Calculated properties

At the DFT-r2SCAN level, an interstitial hydrogen atom paired with a substitutional phosphorus atom on the molybdenum site in cubic Mo [Im-3m] (supercell of 108 sites, d_pair = 2.08 Å, no host neighbors in common, CN(H–Mo) = 3) shows a V_rel(pair) − ΣV_rel(isolated defects) of 0.8 Å3, a maximum host-atom displacement of 0.08 angstrom, a partial charge on hydrogen from Bader analysis of -0.44 e, a closest H-Mo contact of 1.85 angstrom, a partial charge on phosphorus from Bader analysis of -0.91 e and a closest P-Mo contact of 2.49 angstrom.

At the PBEsol ΔSCF on r2SCAN+rVV10 geometries level, a surface Ga atom (bonded to 3 O, and to N of the adsorbate; 0.1 Å below the adsorbate-free surface's top heavy atom) beside intact adsorbed aniline on clean β-Ga2O3(010) surface (θ = 0.73 nm⁻²) (remark: its lab check passed, but had no case like this; the surface is metastable, as it has a lower form) shows a binding energy offset of the gallium 2p3/2 photoemission peak from the substrate's own peak of -0.08 eV.

At the G0W0@ωB97X-D3(BJ)//ωB97X-D3(BJ) level, gaseous YH(OEt)2 (name: diethoxohydridoyttrium) (remark: not checked against measurements) shows an IE of occupied level 7, numbered from the top with degenerate levels merged of 15.2 eV, an IE of occupied level 8, numbered from the top with degenerate levels merged of 15.6 eV, an IE of occupied level 9, numbered from the top with degenerate levels merged of 15.9 eV, an IE of occupied level 10, numbered from the top with degenerate levels merged of 20.0 eV, an IE of occupied level 11, numbered from the top with degenerate levels merged of 23.7 eV and an IE of occupied level 12, numbered from the top with degenerate levels merged of 29.2 eV.

According to DFT-HSE06, a tungsten-on-hafnium substitution next to an oxygen vacancy in monoclinic HfO2 (charge +2, spin 1, on the O site with 3 Hf at a mean 2.08 Å, about C1 symmetry, nucleus: W with 6 O at 1.93 to 2.23 Å, part of the defect and with the most spin) (remark: transition-metal guests' couplings missed their lab check; the orbital term is left out, and may be large; the isotropic part lacks core polarization; in a test radical the isotropic part was over 25% off the all-electron value) has an anisotropic ¹⁸³W hyperfine coupling constant b (A∥ = a + 2b) of 13.6 MHz.

According to r2SCAN+rVV10 with HSE06 band edges, interstitial Mo in Al2SbAs [P-4m2] (an ordered alloy) (remark: a lower state may be missing; such peaks were too low in GaN) has a PL band maximum ħω_max for radiative capture of a VBM hole in charge state 0 of 0.75 eV.

According to DFT-r2SCAN, one sulfur atom introduced into the amorphous Ti35Si22N43 structure (in one cell, at the highest saddle of the easiest endless path, with nearby atoms N 1.95, Ti 2.35, Ti 2.46, Ti 2.48, Ti 2.50, Ti 2.93 Å away) (remark: a learned potential made the glass) has an AIM charge of S of -0.74 e, an estimated partial volume per S atom of 11.4 Å3, a change in supercell magnetic moment upon S insertion of -1.71 μB and a displacement of the most displaced host atom (Ti) of 1.30 angstrom.

According to r2SCAN-D4//ωB97X-D3(BJ), the reaction IrCl(CO)3(g) + SiH2Cl2(g) → Ir(SiHCl2)(CO)3(g) + HCl(g) (remark: not checked against measurements) has a H(TS) − ΣH(isolated starting reactants) at 298 K for step 1 of 2 on the singlet path of 9.6 kJ mol⁻¹.

At the TASK level, V_Si near the interface of SiO2 on the polar faces of 4H-SiC, model 3 (in 4H-SiC at 0.6 Å from interface 1, the Si-face (0001) side contacting SiO2, (3C, 1O)-coordinated site) (remark: one site in one model; the defect moves or rebonds away from this site; includes a wider rearrangement of the stack; its rebonding leaves an atom further out short of a bond; a broken-symmetry spin state; the same calculation in HSE06 missed its lab check) shows a +2/+1 trap level above the valence band edge of 4H-SiC of 0.54 eV and a +1/0 trap level above the valence band edge of 4H-SiC of 1.88 eV.

At the r2SCAN on HSE06 geometries level, a hafnium-on-yttrium substitution next to a native oxygen interstitial in cubic Y2O3 [Ia-3] (charge 0, spin 1/2, on the Y site with 6 O at a mean 2.28 Å, about C1 symmetry, nucleus: Y with 6 O at 2.25 to 2.30 Å, 4.15 Å from the atom with the most spin) (remark: this charge is never the stable one) shows a site spin magnetisation (Voronoi-cell integration) of 0.004 electrons.

At the DD-PBE0 on HSE06 geometries level, Hf on La's site next to a vacancy of O in hexagonal La2O3 [P-3m1] (charge 0, spin 1/2, on the O site with 4 La at a mean 2.39 Å, about Cs symmetry, nucleus: O with 1 Hf at 2.04 Å and 3 La at 2.38 to 2.47 Å, 2.45 Å from the atom with the most spin, mean of 2 alike) (remark: this charge is never the stable one) shows an isotropic part of the ¹⁷O hyperfine tensor of -1.35 MHz, a ¹⁷O dipolar hyperfine coupling T (A∥ = a_iso + 2T) of -3.75 MHz and a site spin magnetisation (Voronoi-cell integration) of 0.049 electrons.

At the optB86b-vdW level, the HfSe2/CdCl2 heterostructure (HfSe2 bottom, CdCl2 top), layers parallel, midway between AbC AbC and AbC BcA stacking (bottom-up stacking notation, uppercase anions, strained into a commensurate 1×1 cell) (remark: not checked against measurements) shows a dipole potential step (upper vacuum relative to lower vacuum) of 49.4 mV.

At the PBEsol on HSE06 geometries level, a gallium-on-hafnium substitution next to a lanthanum-on-zirconium substitution in ordered Hf0.5Zr0.5O2 [Pc] (polar orthorhombic phase, Hf and Zr in alternate (001) planes, charge -1, spin 1/2, about C1 symmetry, nucleus: O with 1 Ga at 1.93 Å, 1 Zr at 2.10 Å, 1 O at 2.13 Å and 1 La at 2.43 Å, 2.13 Å from the atom with the most spin) (remark: this charge is never the stable one) shows an isotropic part of the ¹⁷O hyperfine tensor of -38.9 MHz, a ¹⁷O dipolar hyperfine coupling T (A∥ = a_iso + 2T) of -62.2 MHz and a site spin magnetisation (Voronoi-cell integration) of 0.399 electrons.